At the r2SCAN level, the C–F complex (CO–FO) in c-indium oxide (charge -1, atom: In with 1 C at 2.12 Å, 4 O at 2.12 to 2.32 Å and 1 F at 2.66 Å, 2.1 Å from the defect) shows an In Bader charge q (ground state) of 1.68 e and a change in In Bader charge relative to the perfect crystal of -0.25 e.
According to r2SCAN, the vacancy–H complex ($\mathrm{v_{P}}$–$\mathrm{H_{i}}$) in zinc-blende indium phosphide (charge 0, atom: In with 1 H at 2.01 Å and 3 P at 2.53 to 2.60 Å, 2.0 Å from the defect) (remark: the vacancy's electrons may be shared out unevenly) has an In Bader charge q (ground state) of 0.83 e and a change in In Bader charge relative to the perfect crystal of 0.01 e.